{"compound": "AlB2", "space_group": "I41/amd, No. 141", "method": "r2SCAN meta-GGA", "bulk modulus [GPa]": 207, "experiment": "AlB2 (P6/mmm): bulk modulus = 170 GPa"}
{"compound": "Cd5MgBa3As6", "space_group": "Pnma, No. 62", "method": "HSE06+D3", "energy of formation [eV per atom]": -0.80}
{"compound": "CsSbS2O8", "space_group": "P-3, No. 147", "method": "rev-vdW-DF2", "volume [Å³ per atom]": 16.8}
{"compound": "Al3Re4", "space_group": "I4/mmm, No. 139", "method": "r2SCAN, harmonic", "lowest optical phonon at Γ (negative if imaginary) by r2SCAN [cm⁻¹]": 92, "highest phonon at Γ without the LO shift by r2SCAN [cm⁻¹]": 418, "lowest phonon among the waves that double the cell (negative if imaginary) by r2SCAN [cm⁻¹]": 58, "most imaginary phonon (negative, or 0 if there is none) by r2SCAN [cm⁻¹]": 0, "top of the phonon spectrum by r2SCAN [cm⁻¹]": 449, "mean phonon frequency by r2SCAN [cm⁻¹]": 236}
{"compound": "TiSrN2", "space_group": "P4/nmm, No. 129", "method": "r2SCAN meta-GGA", "shear modulus [GPa]": 56, "Young's modulus [GPa]": 148}
{"compound": "MoTi2Hf(210) slab", "space_group": "F-43m, No. 216", "method": "DFT (PBEsol)", "work function [eV]": 3.74}
{"compound": "ZrTeSe", "space_group": "P3m1, No. 156", "method": "r2SCAN+D4", "shear modulus [GPa]": 19, "Young's modulus [GPa]": 46}
{"compound": "MoTiGdO6", "space_group": "P21/m, No. 11", "method": "r2SCAN+U", "density [g/cm³]": 6.18, "energy above competing phases [meV/atom]": 15}
{"compound": "Ti2Sr2O5", "space_group": "P4/mmm, No. 123", "system": "double counting: following, bands: r2scan, kelvin: 600, wavelength: 633", "method": "r2SCAN+DMFT at 600 K with no U on the anions, paramagnetic", "energy of the lowest plasmon by DMFT, for the best-conducting or the mean polarisation [eV]": 2.32}
{"compound": "AlCdGe3Si3AsS", "space_group": "R3m, No. 160", "method": "HSE06 hybrid DFT", "calculated band gap [eV]": 0.00}
{"compound": "YAu8Sc7S16", "space_group": "R-3m", "method": "r2SCANh, of the electrons alone, at long wavelengths", "birefringence": 0.359, "refractive index": 2.530}
{"compound": "KZnAs", "space_group": "P63/mmc", "system": "(0001) surface", "method": "r2SCAN+rVV10", "ionization potential [eV]": 1.05}